cubic Y4Fe7Ge6 (space group Im-3m) by r²SCAN → calculated band gap 0.00 eV